Simulation summary

DFT (r2SCAN) gives Hf2WSi2 in P4/mbm an ε2 at 3 eV excluding the intraband (Drude) term of 16 and an ε2 at 5 eV excluding the intraband (Drude) term of 11.
DFT (r2SCAN) gives HgIn8 in I4/mmm an ε2 at 3 eV excluding the intraband (Drude) term of 4.8 and an ε2 at 5 eV excluding the intraband (Drude) term of 1.1.
DFT (r2SCAN) gives 2H-CuGaO2 in P63/mmc a number of 2p electrons per oxygen atom in filled states of 5.0 and a DOS-weighted average of E − E_VBM over occupied O 2p states of -4.89 eV.
r²SCAN+rVV10 predicts that K3SiTe3 in C2/m has a Pugh ratio (K/G) of 1.67, a longitudinal wave speed cL of 3.04 km s⁻¹, a shear wave velocity of 1.76 km s⁻¹, an average acoustic velocity of 1.95 km s⁻¹, a Debye temperature θD of 175 K and a κph,min of 0.33 W/m·K.